According to r²SCAN, Ba2TiSiP4 in Cmc21 has a cell volume per atom of 26.9 Å³ per atom.

At the r²SCAN level, LuSc3O6 in Pcca shows a ΔHf of -3.85 eV atom⁻¹.

At the r²SCAN level, MgMn3Ni4 in P4/mmm (remark: the magnetic order is undecided) shows a magnetization M of 0.00 μB/atom.

According to r2SCAN+rVV10, Cu2MoO6 in C2/m has a ΔHf of -1.26 eV atom⁻¹.

According to r2SCAN+U, Cr2GeO5 in I41/amd has a crystallographic density Dx of 4.61 g/cm^3 and an E_hull (compound itself excluded from the hull) of 38 meV per atom.

At the r²SCAN level, Y3ScP4 in R-3m shows a modulus of rigidity of 65 GPa and an elastic modulus of 157 GPa.

At the r²SCAN level, V3GaC in Cmcm shows a ΔHf of -0.49 eV atom⁻¹.

At the r²SCAN level, the (010) surface plane of Zr2ZnN in Cmcm shows a vacuum work function of 4.67 eV.

At the r²SCAN level, ZnRh2O5 in Pmn21 shows a crystallographic density Dx of 6.84 g/cm^3, an E_hull (compound itself excluded from the hull) of 43 meV per atom, an E_coh of 4.40 eV atom⁻¹ and a density of states at the Fermi level of 0.22 per eV per atom.

According to r2SCAN+rVV10, La2Zn2S5 in Pbam (spin-paired calculation) has a cell volume per atom of 21.5 Å³ per atom.

According to PBEsol+U+V (U and V by linear response), CuPdO2 in Cmme (element: Cu) has a largest magnetic moment on any atom calculated with PBEsol+U+V of 0.70 μB.

According to r2SCAN+rVV10, SiS in C2/c has a crystallographic density Dx of 2.31 g/cm^3, an E_hull (compound itself excluded from the hull) of 129 meV per atom and an E_coh of 4.38 eV atom⁻¹. In experiments on SiS (phase not stated), the density is 1.853 g/cm³ (288 K).

At the r2SCAN+rVV10 level, LaAgSb2O5 in P422 shows a cell volume per atom of 18.0 Å³ per atom.

At the r2SCAN+rVV10 level, Ti2SnO6 in P42/mnm shows a magnetization M of 0.00 μB/atom.

At the r²SCAN level, Bi4Ni6O19 in I23 shows a ΔHf of -0.99 eV atom⁻¹.

At the GGA-PBEsol level, Mg3Au2Al5 in C2/c shows a calculated band gap Eg of 0.00 eV.

At the r²SCAN level, AuIrO4 in C2/c shows a cell volume per atom of 11.7 Å³ per atom.

At the r²SCAN level, ErFe4Si2 in Pnnm shows a cell volume per atom of 14.0 Å³ per atom.

According to HSE06, Gd3Al5O12 garnet has a calculated band gap Eg of 5.99 eV. As measured, it has an optical gap of 5.87 eV (garnet, UV/vis absorption).

At the r2SCAN+rVV10 level, ZnSn2SiO5 in P1 shows a magnetization M of 0.00 μB/atom.

At the r2SCAN+rVV10 level, InAl4As5 in I-4m2 shows a ΔHf of -0.55 eV atom⁻¹.

According to r²SCAN, FeCuC in P21/m has a cell volume per atom of 11.1 Å³ per atom.

According to r2SCAN+rVV10, TiSe3 in P21/m (spin-paired calculation) has a ΔHf of -0.97 eV atom⁻¹.

According to r2SCAN+rVV10, ScAlNb2Te6 in Imm2 has a magnetization M of 0.00 μB/atom.

At the r²SCAN level, InRuO4 in P21/c shows a cell volume per atom of 11.7 Å³ per atom.

According to DD-RSH-CAM with spin-orbit coupling, SrCO3 in Cmcm has a calculated difference between the lowest direct and fundamental band gaps (E_dir − Eg) in DD-RSH-CAM of 0.15 eV.

At the r2SCAN+rVV10 level, Cu5BO3Se in P1 shows a cell volume per atom of 13.0 Å³ per atom.

According to r2SCAN+U, CuCrO4 in Cmcm has a magnetization M of 0.00 μB/atom.

At the r²SCAN level, CoVWN4 in P4122 shows a crystallographic density Dx of 8.09 g/cm^3, an E_hull (compound itself excluded from the hull) of 195 meV per atom, an E_coh of 5.61 eV atom⁻¹ and a density of states at the Fermi level of 0.34 per eV per atom.

According to GGA-PBEsol, Ti2PdIn in I4/mmm has a magnetization M of 0.00 μB/atom.

According to r²SCAN, Rb4NaGeO3(NH)(NH2) in P-1 has a bulk modulus of 21 GPa.

According to r2SCAN+rVV10, BiPtTiO6 in C2 has a cell volume per atom of 11.6 Å³ per atom.